{"formula": "Rb2Zn3F8", "sg": "C2/m, #12", "xc": "r2SCAN+rVV10", "magnetization M [μB/atom]": 0.00}
{"formula": "cubic double perovskite Sr2AlSbO6", "xc": "HSE06", "calculated minimum direct energy gap [eV]": 4.24, "calculated band gap including spin-orbit coupling [eV]": 4.24, "theoretical density [g/cm^3]": 5.97, "energy relative to competing phases [meV/atom]": -3}
{"formula": "double perovskite Ca2CrWO6", "case": "(011)-oriented surface", "xc": "r2SCAN", "surface energy [J m-2]": 1.28}
{"formula": "La2SbN", "sg": "Cmce", "xc": "r2SCAN+rVV10", "cell volume per atom [Å3/atom]": 26.8}
{"formula": "Zr5Al3C", "sg": "P63/mcm", "xc": "r2SCAN", "minimum swap energy ΔE_swap over pairs of unlike atoms [eV]": 1.53}
{"formula": "kamiokite (Fe2Mo3O8)", "experimental value": "density 6.02 g/cm³ (kamiokite, X-ray density from cell)", "xc": "r2SCAN+U", "theoretical density [g/cm^3]": 5.98, "energy relative to competing phases [meV/atom]": 94}
{"formula": "La16CuSi11", "sg": "P-4", "xc": "r2SCAN", "remark": "the magnetic order is undecided", "maximum local magnetic moment [μ_B]": 0.10, "μ_0M [T]": 0.02}
{"formula": "L12 Fe3Ga", "sg": "Pm-3m, #221", "xc": "r2SCAN", "theoretical density [g/cm^3]": 8.17, "energy relative to competing phases [meV/atom]": -27, "atomisation energy per atom [eV per atom]": 4.33, "density of states at the Fermi level [per eV per atom]": 0.38}
{"formula": "Ru5Rh7", "sg": "Cmmm", "xc": "r2SCAN+rVV10", "magnetization M [μB/atom]": 0.00}
{"formula": "Si2BAs", "sg": "I-42d", "case": "(112) surface", "xc": "r2SCAN", "surface energy [J m-2]": 1.46}
{"formula": "ScPtSi", "sg": "Pnma", "xc": "PBEsol", "cell volume per atom [Å3/atom]": 16.3}
{"formula": "Mg3CdSe4", "sg": "Pmn21", "xc": "r2SCAN+rVV10", "magnetization M [μB/atom]": 0.00}
{"formula": "Sc3AgN", "sg": "Imma, #74", "case": "(130)-oriented surface", "xc": "r2SCAN", "surface energy [J m-2]": 1.64}
{"formula": "RhBO3", "sg": "R-3c, #167", "case": "start: r²SCAN", "xc": "G₀W₀@r2SCAN", "min. E_g^dir (G0W0, r2SCAN start) [eV]": 2.90, "energy of the minimum direct gap above E_g in r²SCAN-based G₀W₀ [eV]": 0.04}
{"formula": "RbCu2TaSe4", "sg": "Ama2, #40", "xc": "r2SCAN", "shear modulus μ [GPa]": 11, "elastic modulus [GPa]": 28}
{"formula": "Ta2S3", "sg": "P2_1/m, #11", "xc": "r2SCAN+rVV10", "magnetization M [μB/atom]": 0.00}
{"formula": "La3IrPt", "sg": "R3, #146", "case": "(10-11)-oriented surface", "xc": "r2SCAN", "surface energy [J m-2]": 0.78}
{"formula": "Sr6CaHf(BO3)6", "sg": "R-3, #148", "case": "(11-20)-oriented surface", "xc": "G₀W₀@r2SCAN, with the vacuum from r2SCAN", "remark": "about 1.2 eV more on a face of like energy", "depth of the G0W0 quasiparticle conduction band edge below the vacuum level [eV]": -1.51, "G0W0 ionization potential of the most stable surface [eV]": 6.17}
{"formula": "KCrF3", "sg": "I4/mcm", "xc": "r2SCAN+U", "magnetization M [μB/atom]": 0.00}
{"formula": "Ba4O3", "sg": "Pm-3m", "case": "(111) surface", "xc": "r2SCAN", "surface energy [J m-2]": 0.45}
{"formula": "YFeCo3B", "sg": "P6/mmm, #191", "xc": "r2SCAN", "minimum swap energy ΔE_swap over pairs of unlike atoms [eV]": 0.34}
{"formula": "2H-AgGaO2", "sg": "P6_3/mmc, #194", "xc": "r2SCAN+rVV10", "theoretical density [g/cm^3]": 7.35, "energy relative to competing phases [meV/atom]": -67, "atomisation energy per atom [eV per atom]": 4.44}
{"formula": "KMgAs", "sg": "P4/nmm, #129", "xc": "r2SCAN+rVV10", "cell volume per atom [Å3/atom]": 26.2}
{"formula": "CeMgPd", "sg": "P-62m, #189", "case": "(10-10)-oriented surface", "xc": "r2SCAN", "surface energy [J m-2]": 1.06}
{"formula": "Cu2As", "sg": "P4/nmm, #129", "xc": "r2SCAN", "theoretical density [g/cm^3]": 8.02, "energy relative to competing phases [meV/atom]": 10, "atomisation energy per atom [eV per atom]": 3.54, "density of states at the Fermi level [per eV per atom]": 0.32}
{"formula": "Hg4CdSe5", "sg": "I-4m2", "xc": "r2SCAN+rVV10", "theoretical density [g/cm^3]": 7.53, "energy relative to competing phases [meV/atom]": 22, "atomisation energy per atom [eV per atom]": 2.11}
{"formula": "SmCdGa", "sg": "P-62m, #189", "xc": "r2SCAN", "E_form [eV per atom]": -0.62}
{"formula": "AgCdInS3", "sg": "Cm", "xc": "HSE06 with spin-orbit coupling where it matters, at 300 K", "m*_DOS,h (HSE06) [m_0]": 2.68}
{"formula": "Mg4As2S", "sg": "I-42d, #122", "case": "(100)-oriented surface", "xc": "r2SCAN", "surface energy [J m-2]": 0.45}
{"formula": "ordered Rb0.5Na2.5As", "sg": "P3m1, #156", "xc": "r2SCAN+rVV10", "theoretical density [g/cm^3]": 2.59, "energy relative to competing phases [meV/atom]": 31, "atomisation energy per atom [eV per atom]": 2.07}
{"formula": "AlS", "sg": "R3m", "xc": "the study of doping limits (r2SCAN+rVV10, against HSE06's band edges)", "n-type dopability limit below the conduction-band minimum (CBM) [eV]": -0.86, "VBM-referenced Fermi energy at the hole-doping limit [eV]": 0.07, "larger of the n-type and p-type doping limits [eV]": 0.07}
{"formula": "Ni4Ru3", "sg": "I4/mmm, #139", "xc": "r2SCAN", "B_0 [GPa]": 248}